Calculated properties

Calculations on TlMg4Mn6O15 (#155) with r2SCAN+U yield an effective mass of electrons of 2.60 m_0. Calculations on La4Ni2Pd5 (#10) with r2SCAN yield an enthalpy of formation of -0.68 eV per atom. With r2SCAN, we obtain for LiHgPO4 (#113) a compression modulus of 87 GPa. With r2SCAN+rVV10, we obtain for rock-salt EuSe (#225) a logarithmic derivative of the magnetic moment with respect to volume of 0.01 and a B of 49.0 GPa. Measurements on it find a bulk modulus of 53 GPa (cubic).